Relaxed structures from a DFT study of Se at the Σ5 (210)[001] symmetric tilt grain boundary in bcc Mo

They can include metastable forms and reference structures, such as a clean host or a free molecule. Learned potentials proposed many of the starting structures, and made any amorphous part.

A slab (Mo145Se), relaxed in r2SCAN with the first 21 atoms held:
146
Lattice="12.6031 0 0 0 7.0453 0 0 0 38.36" pbc="T T F"
Mo 2.376 6.385 17.696
Mo 5.518 6.445 17.735
Mo 8.611 6.407 17.716
Mo 11.773 6.369 17.674
Mo 0.765 4.234 18.107
Mo 3.894 4.19 18.112
Mo 7.087 4.167 18.13
Mo 10.257 4.192 18.113
Mo 11.947 1.785 18.876
Mo 1.913 1.766 19.008
Mo 9.458 1.677 19.153
Mo 4.397 1.759 19.28
Mo 6.964 1.787 19.431
Mo 2.398 4.194 20.187
Mo 5.528 4.236 20.19
Mo 8.638 4.195 20.188
Mo 11.805 4.174 20.171
Mo 0.776 6.447 20.563
Mo 3.915 6.391 20.597
Mo 7.118 6.372 20.633
Mo 10.282 6.41 20.575
Se 11.777 5.009 6.276
Mo 8.592 4.845 6.46
Mo 5.543 4.891 6.491
Mo 3.987 2.856 7.115
Mo 7.091 2.871 7.06
Mo 10.181 2.869 7.124
Mo 0.654 2.886 7.156
Mo 2.345 0.755 7.719
Mo 5.476 0.789 7.697
Mo 8.64 0.769 7.726
Mo 11.816 0.774 7.675
Mo 7.064 5.644 8.328
Mo 0.792 5.707 8.331
Mo 3.921 5.675 8.347
Mo 10.189 5.673 8.371
Mo 2.345 3.559 9.044
Mo 5.489 3.521 9.105
Mo 8.636 3.528 9.121
Mo 11.787 3.528 9.102
Mo 0.774 1.403 9.756
Mo 3.898 1.411 9.77
Mo 7.065 1.397 9.78
Mo 10.223 1.404 9.764
Mo 5.481 6.344 10.494
Mo 8.64 6.349 10.524
Mo 11.809 6.346 10.463
Mo 2.349 6.351 10.475
Mo 0.775 4.248 11.168
Mo 3.912 4.246 11.187
Mo 7.062 4.25 11.218
Mo 10.212 4.255 11.199
Mo 2.346 2.131 11.886
Mo 5.495 2.128 11.91
Mo 8.637 2.129 11.912
Mo 11.792 2.124 11.88
Mo 0.769 0.021 12.569
Mo 3.922 0.021 12.599
Mo 7.064 0.028 12.631
Mo 10.208 0.026 12.593
Mo 2.347 4.962 13.31
Mo 5.495 4.953 13.329
Mo 8.637 4.952 13.329
Mo 11.792 4.962 13.296
Mo 0.767 2.857 13.956
Mo 3.919 2.853 13.996
Mo 7.066 2.852 14.027
Mo 10.217 2.853 13.98
Mo 2.35 0.713 14.711
Mo 5.495 0.71 14.738
Mo 8.632 0.707 14.726
Mo 11.794 0.71 14.7
Mo 0.768 5.675 15.411
Mo 3.921 5.68 15.437
Mo 10.214 5.676 15.427
Mo 7.064 5.683 15.471
Mo 5.484 3.544 16.112
Mo 8.658 3.545 16.106
Mo 11.808 3.55 16.07
Mo 2.324 3.553 16.085
Mo 0.765 1.406 16.666
Mo 10.24 1.411 16.701
Mo 3.874 1.42 16.769
Mo 7.081 1.432 16.863
Mo 11.809 1.436 21.443
Mo 2.417 1.423 21.524
Mo 5.529 1.409 21.631
Mo 8.657 1.415 21.604
Mo 0.803 3.543 22.181
Mo 7.088 3.548 22.227
Mo 3.966 3.559 22.217
Mo 10.235 3.555 22.202
Mo 11.829 5.687 22.836
Mo 2.369 5.682 22.86
Mo 5.522 5.676 22.886
Mo 8.679 5.677 22.875
Mo 0.795 0.714 23.565
Mo 3.94 0.71 23.58
Mo 7.102 0.714 23.609
Mo 10.263 0.708 23.567
Mo 2.37 2.855 24.298
Mo 5.524 2.861 24.338
Mo 8.678 2.858 24.324
Mo 11.829 2.853 24.28
Mo 0.795 4.95 24.959
Mo 3.944 4.969 25.004
Mo 7.101 4.958 24.991
Mo 10.256 4.964 24.994
Mo 2.364 0.024 25.696
Mo 5.524 0.024 25.719
Mo 8.68 0.023 25.712
Mo 11.833 0.024 25.681
Mo 0.797 2.138 26.397
Mo 3.944 2.116 26.396
Mo 7.101 2.137 26.417
Mo 10.255 2.115 26.389
Mo 2.368 4.25 27.104
Mo 11.83 4.248 27.096
Mo 5.526 4.252 27.122
Mo 8.676 4.251 27.115
Mo 0.796 6.347 27.78
Mo 7.101 6.35 27.802
Mo 10.253 6.353 27.849
Mo 3.946 6.354 27.857
Mo 2.365 1.414 28.521
Mo 5.532 1.417 28.534
Mo 8.671 1.416 28.529
Mo 11.834 1.413 28.517
Mo 3.948 3.527 29.179
Mo 10.252 3.527 29.174
Mo 0.799 3.571 29.223
Mo 7.1 3.574 29.241
Mo 2.38 5.662 29.964
Mo 5.514 5.668 29.972
Mo 8.687 5.667 29.968
Mo 11.82 5.66 29.96
Mo 0.797 0.759 30.542
Mo 7.1 0.76 30.559
Mo 3.947 0.857 30.631
Mo 10.252 0.857 30.625
Mo 2.388 2.843 31.201
Mo 5.5 2.848 31.206
Mo 8.7 2.846 31.203
Mo 11.811 2.841 31.199
Mo 3.94 4.853 31.766
Mo 10.261 4.853 31.762

A slab (Mo145Se), relaxed in r2SCAN with the first 21 atoms held:
146
Lattice="12.6031 0 0 0 7.0453 0 0 0 38.36" pbc="T T F"
Mo 2.376 6.385 17.696
Mo 5.518 6.445 17.735
Mo 8.611 6.407 17.716
Mo 11.773 6.369 17.674
Mo 0.765 4.234 18.107
Mo 3.894 4.19 18.112
Mo 7.087 4.167 18.13
Mo 10.257 4.192 18.113
Mo 11.947 1.785 18.876
Mo 1.913 1.766 19.008
Mo 9.458 1.677 19.153
Mo 4.397 1.759 19.28
Mo 6.964 1.787 19.431
Mo 2.398 4.194 20.187
Mo 5.528 4.236 20.19
Mo 8.638 4.195 20.188
Mo 11.805 4.174 20.171
Mo 0.776 6.447 20.563
Mo 3.915 6.391 20.597
Mo 7.118 6.372 20.633
Mo 10.282 6.41 20.575
Se 5.418 5.029 6.308
Mo 8.684 4.866 6.496
Mo 7.085 2.862 7.124
Mo 10.165 2.885 7.113
Mo 0.763 2.712 7.154
Mo 4.032 2.845 7.166
Mo 2.329 0.788 7.722
Mo 5.474 0.768 7.68
Mo 8.652 0.808 7.715
Mo 11.809 0.775 7.717
Mo 10.206 5.641 8.304
Mo 7.111 5.638 8.355
Mo 0.746 5.737 8.426
Mo 3.903 5.679 8.364
Mo 2.34 3.551 9.042
Mo 11.808 3.556 9.041
Mo 5.502 3.53 9.112
Mo 8.648 3.538 9.121
Mo 0.78 1.419 9.798
Mo 3.91 1.401 9.777
Mo 7.063 1.394 9.773
Mo 10.232 1.408 9.769
Mo 5.479 6.347 10.486
Mo 2.325 6.353 10.471
Mo 8.654 6.354 10.492
Mo 11.808 6.352 10.471
Mo 0.771 4.237 11.179
Mo 3.909 4.245 11.189
Mo 10.229 4.249 11.186
Mo 7.07 4.252 11.22
Mo 2.348 2.13 11.895
Mo 5.498 2.133 11.893
Mo 8.639 2.129 11.91
Mo 11.793 2.134 11.888
Mo 0.77 0.016 12.584
Mo 3.927 0.019 12.598
Mo 7.065 0.027 12.627
Mo 10.212 0.021 12.596
Mo 2.348 4.967 13.304
Mo 5.497 4.955 13.322
Mo 8.638 4.96 13.316
Mo 11.793 4.965 13.302
Mo 7.066 2.85 14.026
Mo 0.769 2.856 13.963
Mo 3.925 2.852 13.999
Mo 10.215 2.857 13.98
Mo 2.352 0.715 14.716
Mo 5.496 0.712 14.733
Mo 8.631 0.709 14.723
Mo 11.791 0.713 14.697
Mo 0.771 5.674 15.415
Mo 3.925 5.681 15.44
Mo 10.215 5.675 15.433
Mo 7.066 5.688 15.472
Mo 5.486 3.547 16.108
Mo 8.658 3.55 16.097
Mo 11.808 3.549 16.069
Mo 2.325 3.555 16.083
Mo 0.764 1.405 16.67
Mo 10.237 1.411 16.701
Mo 3.876 1.421 16.77
Mo 7.082 1.435 16.867
Mo 11.808 1.435 21.444
Mo 2.417 1.423 21.524
Mo 5.528 1.409 21.633
Mo 8.655 1.415 21.605
Mo 0.803 3.542 22.181
Mo 7.088 3.549 22.226
Mo 3.968 3.557 22.212
Mo 10.234 3.552 22.196
Mo 11.829 5.687 22.835
Mo 2.368 5.682 22.859
Mo 5.521 5.677 22.888
Mo 8.68 5.678 22.877
Mo 0.795 0.711 23.564
Mo 3.939 0.712 23.582
Mo 7.102 0.714 23.604
Mo 10.263 0.71 23.569
Mo 2.37 2.856 24.297
Mo 5.522 2.863 24.341
Mo 8.68 2.86 24.326
Mo 11.828 2.854 24.279
Mo 0.795 4.948 24.959
Mo 3.942 4.964 24.992
Mo 7.101 4.962 24.993
Mo 10.257 4.959 24.982
Mo 2.364 0.029 25.695
Mo 5.521 0.026 25.722
Mo 8.682 0.025 25.714
Mo 11.832 0.029 25.68
Mo 0.797 2.135 26.387
Mo 3.942 2.124 26.401
Mo 7.101 2.132 26.417
Mo 10.257 2.123 26.395
Mo 2.371 4.255 27.1
Mo 5.529 4.255 27.125
Mo 8.672 4.253 27.118
Mo 11.826 4.253 27.092
Mo 0.796 6.348 27.772
Mo 7.101 6.346 27.824
Mo 3.958 6.352 27.829
Mo 10.242 6.351 27.822
Mo 2.376 1.409 28.537
Mo 5.536 1.426 28.535
Mo 8.666 1.425 28.53
Mo 11.823 1.408 28.531
Mo 0.798 3.533 29.183
Mo 3.951 3.527 29.198
Mo 10.248 3.527 29.192
Mo 7.1 3.57 29.246
Mo 2.379 5.656 29.972
Mo 5.527 5.699 29.958
Mo 8.673 5.698 29.953
Mo 11.82 5.655 29.968
Mo 0.798 0.771 30.572
Mo 3.968 0.805 30.61
Mo 7.1 0.768 30.575
Mo 10.232 0.804 30.605
Mo 5.474 2.874 31.192
Mo 8.726 2.873 31.19
Mo 2.352 2.885 31.272
Mo 11.847 2.882 31.269
Mo 3.91 4.893 31.801
Mo 10.29 4.894 31.797
Mo 0.795 4.778 31.854

A slab (Mo146), relaxed in r2SCAN with the first 21 atoms held:
146
Lattice="12.6031 0 0 0 7.0453 0 0 0 38.36" pbc="T T F"
Mo 2.376 6.385 17.696
Mo 5.518 6.445 17.735
Mo 8.611 6.407 17.716
Mo 11.773 6.369 17.674
Mo 0.765 4.234 18.107
Mo 3.894 4.19 18.112
Mo 7.087 4.167 18.13
Mo 10.257 4.192 18.113
Mo 11.947 1.785 18.876
Mo 1.913 1.766 19.008
Mo 9.458 1.677 19.153
Mo 4.397 1.759 19.28
Mo 6.964 1.787 19.431
Mo 2.398 4.194 20.187
Mo 5.528 4.236 20.19
Mo 8.638 4.195 20.188
Mo 11.805 4.174 20.171
Mo 0.776 6.447 20.563
Mo 3.915 6.391 20.597
Mo 7.118 6.372 20.633
Mo 10.282 6.41 20.575
Mo 5.497 4.858 6.542
Mo 11.79 4.856 6.53
Mo 3.939 2.846 7.1
Mo 7.05 2.843 7.1
Mo 10.235 2.847 7.094
Mo 0.745 2.85 7.092
Mo 2.343 0.762 7.743
Mo 5.493 0.86 7.678
Mo 11.793 0.861 7.665
Mo 8.641 0.762 7.75
Mo 0.757 5.669 8.328
Mo 3.928 5.667 8.336
Mo 7.059 5.664 8.34
Mo 10.226 5.667 8.331
Mo 5.493 3.53 9.13
Mo 11.793 3.531 9.116
Mo 2.342 3.574 9.062
Mo 8.644 3.573 9.07
Mo 0.775 1.418 9.765
Mo 3.912 1.417 9.777
Mo 7.074 1.416 9.783
Mo 10.208 1.417 9.771
Mo 11.793 6.357 10.438
Mo 8.64 6.349 10.512
Mo 2.344 6.351 10.502
Mo 5.494 6.355 10.455
Mo 7.069 4.25 11.203
Mo 0.77 4.253 11.178
Mo 3.918 4.252 11.194
Mo 10.213 4.252 11.186
Mo 2.346 2.139 11.888
Mo 5.495 2.117 11.914
Mo 8.64 2.138 11.897
Mo 11.792 2.116 11.897
Mo 0.774 0.024 12.58
Mo 3.921 0.024 12.601
Mo 7.069 0.024 12.617
Mo 10.207 0.023 12.589
Mo 2.347 4.958 13.319
Mo 5.495 4.963 13.313
Mo 8.637 4.952 13.332
Mo 11.792 4.969 13.285
Mo 0.769 2.861 13.961
Mo 3.919 2.855 13.998
Mo 7.067 2.853 14.02
Mo 10.213 2.857 13.978
Mo 2.35 0.714 14.706
Mo 5.497 0.711 14.743
Mo 8.632 0.711 14.721
Mo 11.792 0.709 14.702
Mo 0.769 5.674 15.413
Mo 3.923 5.681 15.438
Mo 10.215 5.675 15.424
Mo 7.066 5.686 15.464
Mo 8.657 3.545 16.108
Mo 2.326 3.551 16.088
Mo 5.487 3.551 16.107
Mo 11.807 3.553 16.067
Mo 0.765 1.405 16.667
Mo 10.239 1.411 16.699
Mo 3.877 1.421 16.769
Mo 7.081 1.435 16.861
Mo 11.807 1.436 21.443
Mo 2.418 1.423 21.523
Mo 5.529 1.411 21.632
Mo 8.655 1.415 21.605
Mo 0.802 3.543 22.18
Mo 3.967 3.557 22.212
Mo 7.087 3.55 22.226
Mo 10.233 3.552 22.195
Mo 11.829 5.688 22.835
Mo 2.367 5.683 22.859
Mo 5.521 5.678 22.887
Mo 8.68 5.679 22.877
Mo 0.795 0.712 23.563
Mo 3.939 0.713 23.581
Mo 7.101 0.715 23.603
Mo 10.262 0.71 23.569
Mo 2.369 2.856 24.296
Mo 5.522 2.864 24.341
Mo 8.679 2.86 24.326
Mo 11.828 2.855 24.279
Mo 0.794 4.948 24.959
Mo 3.941 4.965 24.992
Mo 7.1 4.963 24.992
Mo 10.256 4.96 24.981
Mo 2.363 0.03 25.694
Mo 5.521 0.027 25.721
Mo 8.682 0.026 25.714
Mo 11.831 0.03 25.68
Mo 0.796 2.135 26.387
Mo 3.941 2.124 26.401
Mo 7.1 2.133 26.417
Mo 10.256 2.124 26.394
Mo 2.37 4.255 27.099
Mo 5.528 4.255 27.124
Mo 8.671 4.254 27.118
Mo 11.825 4.254 27.092
Mo 0.795 6.348 27.771
Mo 7.1 6.347 27.823
Mo 3.957 6.353 27.828
Mo 10.24 6.351 27.821
Mo 2.374 1.409 28.536
Mo 5.535 1.427 28.535
Mo 8.665 1.426 28.529
Mo 11.821 1.408 28.531
Mo 0.797 3.534 29.182
Mo 3.95 3.528 29.197
Mo 10.247 3.527 29.192
Mo 7.099 3.57 29.245
Mo 2.377 5.657 29.971
Mo 5.525 5.7 29.957
Mo 8.672 5.699 29.952
Mo 11.819 5.655 29.967
Mo 0.796 0.772 30.571
Mo 3.966 0.806 30.609
Mo 7.098 0.768 30.574
Mo 10.23 0.805 30.604
Mo 5.473 2.875 31.192
Mo 8.725 2.873 31.189
Mo 2.35 2.885 31.271
Mo 11.845 2.883 31.268
Mo 3.908 4.894 31.8
Mo 10.289 4.894 31.796
Mo 0.794 4.778 31.853
